| compound | space group | system | method | remark | result |
|---|---|---|---|---|---|
| hydroxylated α-cristobalite SiO2(101) (single silanols, 4.9 OH/nm²) | - | C atom (in C7H17HfN2O2; bonded to 3 H and C; one of 2 alike) of the adsorbed product of the step O-Hf(NEtMe)3* + HCOOH → O-Hf(NEtMe)2(O2CH)* + HNEtMe (earlier: Hf(NEtMe)4 binds at O-H and loses NEtMe as HNEtMe), areal coverage of 0.61 per square nanometer | r²SCAN on r²SCAN+rVV10 geometries | the product may have lower forms | ground-state Bader charge of C 0.08 e; Bader charge of C with the core hole (hole charge included) -1.08 e; screening electrons gained by the adsorbate with the core hole (Bader count, which overstates charge transfer) 0.06; difference between the highest and lowest initial-state C 1s shifts of like atoms 0.28 eV |
| Ru(0001) slab with H adatoms in threefold fcc sites at full monolayer coverage | - | C atom (in C16H40N4Ta, which has no bond to the surface; bonded to 2 H, N and C; one of 6 alike) of reacted Ta(NtBu)(NEt2)3 (turned into C16H40N4Ta (with H from the slab, with no bond to the surface)), areal coverage of 0.63 per square nanometer | r²SCAN on r²SCAN+rVV10 geometries | other products may be lower; the hole is probably overscreened in this small cell; a charge-transfer final state, so the main line may lie higher | Bader charge of C with the core hole (hole charge included) -0.76 e; screening electrons gained by the adsorbate with the core hole (Bader count, which overstates charge transfer) 0.48 |
| clean m-HfO2(-111) | - | C atom (in C2H6N; bonded to 3 H and N; one of 2 alike) of the adsorbed product of the step ZrCp(NMe2)3 → Zr(C5H5)(NMe2)2* + NMe2*, areal coverage of 0.76 per square nanometer | r²SCAN on r²SCAN+rVV10 geometries | the product may have lower forms | ground-state Bader charge of C 0.39 e; Bader charge of C with the core hole (hole charge included) -0.76 e; screening electrons gained by the adsorbate with the core hole (Bader count, which overstates charge transfer) 0.18; difference between the highest and lowest initial-state C 1s shifts of like atoms 0.14 eV |
| pristine β-Si3N4(0001) | - | C atom (bonded to 3 H and C; 4.3 Å above the adsorbate-free surface's top heavy atom; one of 2 alike) of intact adsorbed SiH3(NiPr2), areal coverage of 0.67 per square nanometer | r²SCAN on r²SCAN+rVV10 geometries | the surface is metastable, as it has a lower form; at best metastable, as a reacted form is lower | ground-state Bader charge of C -0.02 e; Bader charge of C with the core hole (hole charge included) -1.10 e; screening electrons gained by the adsorbate with the core hole (Bader count, which overstates charge transfer) 0.15 |
| bare W(110) | - | C atom (bonded to H and 2 C, and to 2 W of the surface; C-C 1.45 to 1.47 Å, C-surface W 2.37 to 2.52 Å) of intact adsorbed benzotriazole, coverage 0.88 per nm² | r²SCAN on r²SCAN+rVV10 geometries | - | ground-state Bader charge of C -0.30 e; Bader charge of C with the core hole (hole charge included) -1.22 e; screening electrons gained by the adsorbate with the core hole (Bader count, which overstates charge transfer) 0.82 |
| bare anatase TiO2(101) | - | C atom (in CH3; bonded to 3 H, and to Ti of the surface; one of 2 alike) of the adsorbed product of the step AlMe2* → AlMe* + Me* (earlier: AlMe3 monomer dissociates at its bond to Me), coverage 0.86 per nm² | r²SCAN on r²SCAN+rVV10 geometries | the product may have lower forms | ground-state Bader charge of C -0.47 e; Bader charge of C with the core hole (hole charge included) -1.25 e; screening electrons gained by the adsorbate with the core hole (Bader count, which overstates charge transfer) 0.38; difference between the highest and lowest initial-state C 1s shifts of like atoms 0.10 eV |
| hydroxylated alpha-phase Al2O3 (0001) with 15.3 × 10¹⁴ bridging OH groups per cm² | - | C atom (in a molecule with no bond to the surface; bonded to 3 C and Ru; one of 2 alike) of intact adsorbed Ru(EtCp)2, areal coverage of 0.73 per square nanometer | r²SCAN on r²SCAN+rVV10 geometries | - | ground-state Bader charge of C -0.07 e; Bader charge of C with the core hole (hole charge included) -1.23 e; screening electrons gained by the adsorbate with the core hole (Bader count, which overstates charge transfer) 0.06 |
| 4H-silicon carbide | P63mc, no. 186 | vanadium replacing silicon next to the fluorine interstitial, 4H polytype, charge +2, on the Si site with 4 C at 1.88 to 1.89 Å, atom: C with 1 F at 1.46 Å and 3 Si at 1.87 Å, 1.5 Å from the defect | r²SCAN | - | ground-state Bader charge of C -1.50 e; shift in the QTAIM atomic charge of C from its value in the defect-free crystal 1.23 e |